{"compound": "ZrHfLaNaO6", "space_group": "I-4", "method": "PBE+rVV10L", "remark": "doubtful: it includes the strain energy of another functional's geometry", "excess enthalpy over a mechanical mixture of I-42m NaLaZr2O6 and I-42m NaLaHf2O6 [meV/atom]": 0.244}